Calculated properties

Crystal  System  Theory  Remark  Vertical electron photoionization energy of the defect in charge state 0 [eV]  Classical (Franck-Condon) emission energy for radiative hole capture at charge 0 [eV]
theta-Al2O3  Al-site Si (SiAl), Al site, CN = 4 (O), d_avg = 1.77 Å, M = 0 μB (q = +1), 1 μB (q = 0)  r2SCAN meta-GGA  one charge is never the lowest (negative U); such energies were too low in their lab check  2.84  2.73